Simulation summary

C2HfPb2V3 [P3m1] | GAM | density of states within about 0.2 eV of the Fermi level: 0.646 states/eV per atom
CrHf2N [P6_3/mmc] | AM05 (remark: not the ground state) | density of states within about 0.2 eV of the Fermi level: 0.676 states/eV per atom | spin polarisation near the Fermi level: 10.88 % | largest spin moment on one atom: 2.406 μB
tetragonal RuTa, +1% biaxial (100) strain at constant perpendicular cell length | PBEsol | density of states within about 0.2 eV of the Fermi level: 1.016 states/eV per atom | mean Fermi velocity: 4.833 10⁵ m/s | energy relative to the unstrained cell: 5.185 meV/atom | mean in-plane stress, positive in tension: 5.769 GPa
CaAlGe [P-6m2] | PBEsol | density of states within about 0.2 eV of the Fermi level: 0.346 states/eV per atom | mean Fermi velocity: 6.796 10⁵ m/s
GaMnPd2 [Fm-3m], at p = 20 GPa | optB86b-vdW (remark: doubtful: the average over energy may be far from the value at the Fermi level itself, and can even change the other way) | density of states within about 0.2 eV of the Fermi level: 0.481 states/eV per atom | spin polarisation near the Fermi level: -23.62 %
L21 AgAuZn2 | r²SCAN | density of states within about 0.2 eV of the Fermi level: 0.228 states/eV per atom | mean Fermi velocity: 14.88 10⁵ m/s | shear modulus (Hill average): 26.04 GPa | Young's modulus (Hill average): 72.92 GPa | elastic constant C11: 130.5 GPa | elastic constant C12: 117.6 GPa
Pt4Sc3Zn2 [C2/m] | r²SCAN+rVV10 | density of states within about 0.2 eV of the Fermi level: 0.401 states/eV per atom
CuInSe2 [R-3m] | mBEEF | density of states within about 0.2 eV of the Fermi level: 0.454 states/eV per atom | mean Fermi velocity: 4.286 10⁵ m/s
Ca2Ir4ZnGe3 [P-4m2] | BLYP | density of states within about 0.2 eV of the Fermi level: 0.350 states/eV per atom
Fe3Co4Sn2 [P-3m1] | r²SCAN | density of states within about 0.2 eV of the Fermi level: 0.445 states/eV per atom | spin polarisation near the Fermi level: -34.03 % | largest spin moment on one atom: 3.072 μB
AuSn2Sr [Cmcm], uniaxial strain ∥ [100]: +2% | vdW-DF3-opt1 | density of states within about 0.2 eV of the Fermi level: 0.356 states/eV per atom
CuF4Pt [Immm], uniaxial strain ∥ [100]: +3% | HSE06 | density of states within about 0.2 eV of the Fermi level: 0.140 states/eV per atom | spin polarisation near the Fermi level: -56.98 %
AuNb3Ta2 [Cmmm] | optB88-vdW | density of states within about 0.2 eV of the Fermi level: 0.980 states/eV per atom
C54-titanium disilicide, [100]–[001] shear strain: +0.75% | SCAN | density of states within about 0.2 eV of the Fermi level: 0.348 states/eV per atom
Pt2SSeTe2 [R3m] | rVV10 | density of states within about 0.2 eV of the Fermi level: 0.639 states/eV per atom
CaRh3Ge2 [P6/mmm], -1% uniaxial strain along [0001] | HSE06 (remark: doubtful: differences from other cells or methods may come from unequal k-meshes, smearings or other settings) | density of states within about 0.2 eV of the Fermi level: 0.293 states/eV per atom